Simulation summary

r2SCAN+rVV10 predicts that Sr<sub>2</sub>BrCl<sub>3</sub> [Pn-3m] (remark: without LO-TO splitting) has a maximum zone-center phonon frequency (no LO-TO splitting) of 194 cm⁻¹.
r2SCAN+rVV10 gives NaLaAu2Sb2 [P-3m1] a volume of 25.4 A^3/atom.
HSE06 predicts that Rb<sub>2</sub>AtI<sub>6</sub>Br [P1] has a calculated bandgap of 2.29 eV.
r2SCAN+rVV10 predicts that TaAgS<sub>3</sub> [Cmcm] has a net magnetic moment μ of 0.00 Bohr magnetons per atom.